Simulation summary

NaSbS2, (001) film, about 11 Å thick, with Tl for the outermost Na
functional: GW (G0W0 from r2SCAN)
calculated band gap: 1.18 eV

triclinic PtPd8As2 (space group P-1, triclinic), Va_Pd[0] defect (next to 2 As), 33-atom cell
functional: PBEsol
density of states within about 0.4 eV of the Fermi level: 0.713 states/eV per atom

rhombohedral Ga6AlN3P4 (space group R3m, rhombohedral), Al_Ga[0] defect (site 2 of 6), 42-atom cell, from the pure elements
functional: r2SCAN+rVV10
defect formation energy: -0.36 eV

monoclinic trihafnium tetranitride (Hf3N4) (space group C2/m, monoclinic), Lu_Hf defect (site 2 of 2), 1 in 12
functional: N12
remark: doubtful: it includes the strain energy of another functional's geometry
substitution energy: 2.09 eV